{"compound": "V6CN2", "space_group": "P-31m", "method": "DFT-PBEsol", "lowest optical phonon at the zone centre (negative if imaginary) [cm⁻¹]": 200.8, "resistivity from phonons at 300 K (in the basal plane) [μΩ cm]": 33.51, "resistivity from phonons at 300 K (along c) [μΩ cm]": 25.87, "electron-phonon coupling constant λ": 0.392, "electrons' mean free path at 300 K [nm]": 4.481}
{"compound": "Sn₄C₅", "space_group": "No. 87", "method": "DFT-PBEsol", "remark": "without LO-TO splitting", "highest zone-center phonon frequency [cm-1]": 509}
{"compound": "CuAgIn₄", "space_group": "No. 123", "method": "SevenNet-l3i5 (machine-learned potential)", "elastic constant C44 [GPa]": 9.01, "Poisson's ratio (Hill average)": 0.410, "longitudinal speed of sound in a polycrystal [km/s]": 2.889, "transverse speed of sound in a polycrystal [km/s]": 1.126, "elastic Debye temperature [K]": 132.1}
{"compound": "Ga₅Sn", "space_group": "No. 65", "method": "SOGGA", "density of states within about 0.2 eV of the Fermi level [states/eV per atom]": 0.426}
{"compound": "NaKInGaF6", "space_group": "F-43m", "method": "MS1", "calculated band gap [eV]": 4.38}
{"compound": "Ba₂IrCu", "space_group": "No. 160", "system": "pressurized to 0.5 GPa", "method": "HSE03+SOC", "calculated band gap [eV]": 0.00}
{"compound": "ordered Mo₂Si₀.₅Ge₀.₅", "space_group": "No. 97", "method": "PET-MAD-S 1.6 (machine-learned potential)", "highest zone-centre vibration of the computed cell [cm⁻¹]": 417.8, "energy of mixing from Mo2Si and Mo2Ge in the I4/mcm structure [meV/atom]": 5.913}
{"compound": "Sr₃Sc₂O₅S", "space_group": "No. 123", "system": "+2.25% (001) biaxial strain", "method": "HSE06+BSE", "refractive index at 589 nm with excitons": 2.277}